Simulation summary

compound; system; theory; remark; depth of the bulk valence band maximum below the average of the two surface vacuum levels [eV]
substrate-free HfO2 film 6 cation layers thick, cut parallel to the (010) plane of the monoclinic P21/c crystal; 2 O replaced by NH on each surface per 26 Å² cell; HSE06 on r2SCAN+rVV10 geometries; "this method missed its lab check; sensitive to the arrangement of H; the k-mesh can miss a band edge"; 6.44